An N atom (in C16H41HfN4; bonded to 2 C and Hf; one of 3 alike) of reacted Hf(NEt2)4 (turned into C16H41HfN4 (with H from the slab, on O)) on amorphous Al₂O₃ with a surface OH density of 7.2 nm⁻² (0.45 nm⁻² coverage) was studied in r²SCAN+rVV10 (remark: one small patch, and a learned potential made the glass; the surface is metastable, as it has a lower form; other products may be lower), where its shortest bond length N-C equals 1.44 Å, its longest bond length N-C equals 1.45 Å, its bond length N-Hf equals 2.06 Å and its height above the adsorbate-free surface's top heavy atom equals 2.8 Å.
Within r²SCAN+rVV10, an N atom (in C4H12N2Zr; bonded to 2 C and Zr, and to Hf of the surface) of the adsorbed product of the step O-H* + O-Zr(NMe2)3* → (O)2Zr(NMe2)2* + HNMe2 (earlier: Zr(NMe2)4 binds at O-H and loses NMe2 as HNMe2) on hydroxylated monoclinic HfO2(-111), with 2.3 terminal OH and 2.3 bridging OH per nm² (coverage 0.76 per nm²) (remark: the product may have lower forms) is found to have a shortest bond length N-C of 1.46 Å, a longest bond length N-C of 1.47 Å, a bond length N-Zr of 2.28 Å, a bond length N-Hf (to the surface) of 2.31 Å and a height above the adsorbate-free surface's top heavy atom of 0.7 Å.